Calculated properties

silylated alpha-cristobalite SiO2 (101) surface, 2.4 O-SiMe3 and 2.4 OH per square nanometer, etch step (*O)Si(CH3)3 + HCl(g) → *OH + SiCl(CH3)3(g) (HCl breaking the last Si-O back bond), 1.63 nm² cell by transition-state theory on ωB97M-V//r2SCAN+rVV10 (remark: r2SCAN+rVV10 missed its lab check on barriers) => log10 of the rate of crossing the barrier in s⁻¹ (from the gas at 1 Torr, per free site, 25 °C) -21.9, log10 of the rate of crossing the barrier in s⁻¹ (from the gas at 1 Torr, per free site, 250 °C) -11.6, log10 of the rate of crossing the barrier in s⁻¹ (from the gas at 1 Torr, per free site, 600 °C) -6.1, log10 of the rate constant of crossing the barrier in s⁻¹ (from the adsorbed state, 25 °C) -18.9, log10 of the rate constant of crossing the barrier in s⁻¹ (from the adsorbed state, 250 °C) -5.7, log10 of the rate constant of crossing the barrier in s⁻¹ (from the adsorbed state, 600 °C) 1.3
cubic V (space group Im-3m, #229), migration of the H interstitial, no tunneling by r2SCAN + harmonic transition-state theory (remark: this method missed its lab check on activation energies; run without spin, though r2SCAN would give the crystal moments; rough, as the barrier is comparable to kT) => log10 of the diffusivity in m²/s (100 °C) -7.9, log10 of the diffusivity in m²/s (400 °C) -7.4, log10 of the diffusivity in m²/s (800 °C) -7.1, activation energy of diffusion (Arrhenius slope at 400 °C) 0.09 eV, log10 of the diffusion prefactor D0 in m²/s (400 °C) -6.7
AlCpCl2 adsorbed on Al/Sc-terminated Al3Sc(111) by r2SCAN+rVV10//rev-vdW-DF2 (remark: the same calculation in rev-vdW-DF2 missed its lab check on binding energies; some starts fell apart, so it may be short-lived) => harmonic free energy of adsorption at 10 Pa (200 °C) -0.58 eV, harmonic free energy of adsorption at 10 Pa (300 °C) -0.32 eV, harmonic free energy of adsorption at 10 Pa (400 °C) -0.06 eV
H-covered GaN(0001)-2×2 with N adatoms, neutral Si atom on Ga's site, 1.05 nm² cell by r2SCAN+rVV10 (remark: the polar slab has an unscreened field) => mean length of the Si atom's bonds to the host (in the top atomic layer (a covered site)) 1.75 Å, mean length of the Si atom's bonds to the host (in the top atomic layer (a site that bears an adatom)) 1.81 Å, mean length of the Si atom's bonds to the host (in the third atomic layer) 1.77 Å, mean length of the Si atom's bonds to the host (in the fifth atomic layer) 1.77 Å
wurtzite AlN, point defect H_N, charge -2, H relaxed off the site, like an interstitial beside a vacancy, no free-carrier scattering, 1e20 defects/cm³, 300 K, relaxation-time approximation by r2SCAN + T-matrix and Boltzmann transport (remark: this method missed its lab check on dopants that give free carriers; the defect's scattering is probably a little low; its structure depends on the supercell's size) => phonon frequency (below which 50% of the heat is carried) 3.1 THz, phonon mean free path (below which 50% of the heat is carried) 500 nm
aqueous-phase Ge–H bond breaking by F⁻ attack on a GeH2(GeH3)–H cluster representing germanium, 3 further explicit waters, etchant at 1 mol/L, direct path with no adduct by PBE0-D3(BJ)/SMD//B3LYP-D4 (remark: this method missed its lab check; the change with temperature is unreliable; ωB97M-V's barriers for Ge and SiGe are far above those from measured etch rates) => log10 of the Eyring rate per bond in s⁻¹ (80 °C, 1 mol/L of etchant) -13.3
bare RuAl (110) substrate, Cl atom (bonded to W) of intact adsorbed WCl5, coverage 1.00 per nm² by r2SCAN on r2SCAN+rVV10 geometries (remark: at best metastable, as a reacted form is lower) => Bader charge of Cl (ground state) -0.50 e
Ba2Cu3P4 (space group Ibam), r2SCAN structure, axes c < a < b by PBEsol => ballistic conductance per area (across the (111) plane) 0.268 ×10¹⁵ S/m²
adsorbed HCl on Ir(111) with preadsorbed O at 5.8 atoms/nm², 1.03 nm² cell by RPBE//rev-vdW-DF2 (remark: the same calculation in rev-vdW-DF2 missed its lab check on clean surfaces; an adsorbed state may be short-lived) => adsorption energy (negative if bound) 0.09 eV, change in adsorption energy from the clean surface (positive if weaker) -0.13 eV
a single Pd adatom on Pd(111) by transition-state theory on PBEsol (remark: the same calculation in r2SCAN+rVV10 missed its lab check on barriers) => rate per path of hopping in the easiest direction (25 °C) 9e+09 s⁻¹, rate per path of hopping in the easiest direction (100 °C) 2.7e+10 s⁻¹, rate per path of hopping in the easiest direction (250 °C) 9.2e+10 s⁻¹
the reaction SiH2CH2CHCH2* → SiHCH2CHCH2* + H* on Co/Si-terminated CoSi2(110) by harmonic transition-state theory on optB88-vdW//rev-vdW-DF2 (remark: the same calculation in rev-vdW-DF2 missed its lab check on barriers) => log10 of the forward rate constant in s⁻¹ (200 °C) 9.5, log10 of the forward rate constant in s⁻¹ (300 °C) 10.2, log10 of the forward rate constant in s⁻¹ (400 °C) 10.7
amorphous oxide with a metal composition of In:Ga:Zn = 1:4:1, O atom (bonded to 1 In, 1 Ga and 1 Zn; 3.08 Å from the defect) at interstitial H (charge +1; as a hydroxyl; nearest metals In at 2.5 Å, In at 2.7 Å, Ga at 3.0 Å, In at 3.2 Å and In at 3.3 Å) by HSE06 on r2SCAN geometries (remark: such values missed their lab check; a learned potential made the glass) => quadrupole coupling C_Q of ¹⁷O 5.46 MHz
Si-terminated ZrSi2(021) with one Si atom in the surface plane replaced by P, axes c < a < b by BEEF-vdW on rescaled rev-vdW-DF2 geometries (remark: the same calculation in rev-vdW-DF2 missed its lab check on pure metals) => substitution energy (P taken from gaseous PH3 minus 3/2 H2, Si returned to solid Si) -1.41 eV, segregation energy (from the like site 5.6 Å deep, negative if this site is favored) -0.91 eV
pristine (110) facet of Ta, ordered monolayer of the phosphonic acid C4H11O3P (R-PO(OH)2 → RPO3H* + ½ H2, R = butyl), 4.35 molecules per nm², 1 per cell by optB88-vdW on rev-vdW-DF2 geometries (remark: not checked against measurements; noisy by about 0.05 eV) => work function of the uncoated surface 4.99 eV
amorphous oxide with a metal composition of In:Ga:Zn = 2:3:1, metal with a share of the trapped electrons at interstitial H (charge -1; with two electrons trapped on metals) by LAK ΔSCF on r2SCAN geometries (remark: not checked against measurements; a learned potential made the glass; some sites may ionize in a larger cell; some sites include a lasting rearrangement of the glass; most sites are probably less stable than at charge +1) => scatter (1σ) of the core-level Ga 2p binding-energy shift (over 7 sites where that is Ga) 0.22 eV
bare NiAl (110) substrate, C atom (bonded to 3 H and C) of intact adsorbed EtCOOH, coverage 1.08 per nm² by RPBE ΔSCF on r2SCAN+rVV10 geometries (remark: not checked against measurements; the hole is probably overscreened in this small cell; a charge-transfer final state, so the main line may lie higher) => core-level C 1s binding-energy shift (relative to C bonded to 3 H and C in gaseous EtCOOH, after adding the adsorbate-free surface's work function) -0.19 eV